Formula, Space group, Case, Theory, Remark, Result
Na2LaSbS4, P2/m, -, r²SCAN+D3(BJ)-ATM, -, m_h* (harmonic average over directions) 0.517 m_0
Sr4Nb3SbO14, Cm, -, PBEsol, doubtful, m_h* (harmonic average over directions) 1.728 m_0
Mg4Se2I3Br, Cm, -, rVV10, -, m_h* (harmonic average over directions) 0.555 m_0; Hill-averaged shear modulus G_H 14.19 GPa; Young's modulus E in the Hill approximation 36.20 GPa; Γ-point frequency of the computational cell's topmost phonon branch 302.4 1/cm; excess enthalpy over a mechanical mixture of P-3m1 Mg2SeI2 and P-3m1 Mg2SeBr2 3.220 meV per atom; isotropic Poisson ratio (VRH) 0.275
YNbN2O, Pmc21, -, HSE12+SOC, doubtful, m_h* (harmonic average over directions) 0.873 m_0
Sn2SiN4, Imma, -, AM05, -, m_h* (harmonic average over directions) 0.929 m_0; excess enthalpy over a mechanical mixture of Fd-3m Si3N4 and Fd-3m Sn3N4 123.0 meV per atom
BaGaTaO5, C2/c, -, r²SCAN, -, m_h* (harmonic average over directions) 2.792 m_0
Pb2Cd2S3Te, Cm, -, PBEsol, -, m_h* (harmonic average over directions) 0.458 m_0; Hill-averaged shear modulus G_H 18.59 GPa; Young's modulus E in the Hill approximation 50.07 GPa; isotropic Poisson ratio (VRH) 0.347; polycrystalline P-wave velocity 3.305 km s⁻¹
InGa2Te3, Cm, -, rVV10, doubtful: the gap is so narrow that the bands may be inverted, m_h* (harmonic average over directions) 0.133 m_0
ordered InSe0.5S0.5, -, 2D form, rSCAN, doubtful, m_h* (harmonic average over directions) 3.957 m_0
ordered Hf0.5Zr0.5Se2I2, P1, -, vdW-DF, -, m_h* (harmonic average over directions) 1.204 m_0
MgZn2Se3, I-4m2, -, vdW-DF3-opt1, -, m_h* (harmonic average over directions) 0.290 m_0
Li3AlGa2O6, C2/m, -, AK13, doubtful, m_h* (harmonic average over directions) 2.078 m_0
Pb4TeSO10, Cm, -, PBEsol, -, m_h* (harmonic average over directions) 1.614 m_0; Γ-point frequency of the computational cell's topmost phonon branch 1031 1/cm; excess enthalpy over a mechanical mixture of C2/m Pb2SO5 and C2/m Pb2TeO5 13.45 meV per atom
HfTiSnS6, Cm, "2D form, 3 monolayers", TASK, -, m_h* (harmonic average over directions) 0.525 m_0
BeCuAgCl4, I-4, -, PBEsol, -, m_h* (harmonic average over directions) 2.261 m_0; Hill-averaged shear modulus G_H 7.05 GPa; Young's modulus E in the Hill approximation 19.38 GPa; Γ-point frequency of the computational cell's topmost phonon branch 545.2 1/cm; excess enthalpy over a mechanical mixture of I-42m BeCu2Cl4 and I-42m BeAg2Cl4 1.061 meV per atom; isotropic Poisson ratio (VRH) 0.375
ordered In0.5Al0.5Se, P-1, -, HLE16, -, m_h* (harmonic average over directions) 0.464 m_0